Calculated properties

Li4TiO4 [Cmcm] by r2SCAN => energy above the hull (EAH) 0.0 meV/atom, cohesion energy 5.07 eV per atom, mass density 2.61 g/cm3
SrAlH5 [Pbcm] by r2SCAN => vibrational frequency with the highest IR intensity 716 cm-1, integrated molar absorption coefficient of the strongest IR band 2394 km/mol, sum of infrared (IR) band intensities 13600 km/mol, wavenumber of the highest-lying longitudinal polar phonon 1821 cm-1